Calculated properties

crystal	space group	theory	result
BaSr5O6	P-62m, hexagonal	MACE-MPA-0 (machine-learned potential)	shear modulus (Hill average) 38.93 GPa; Young's modulus (Hill average) 99.15 GPa; highest zone-centre vibration of the computed cell 427.5 cm⁻¹; energy of mixing from BaO and SrO in the P63/mmc structure 14.13 meV/atom; Poisson's ratio (Hill average) 0.273; longitudinal speed of sound in a polycrystal 4.949 km/s
PtAl5	P-3m1, trigonal	PET-OMat-S (machine-learned potential)	shear modulus (Hill average) 20.23 GPa; Young's modulus (Hill average) 56.52 GPa; elastic constant C11 102.7 GPa; elastic constant C12 73.49 GPa; elastic constant C13 83.91 GPa; elastic constant C33 166.9 GPa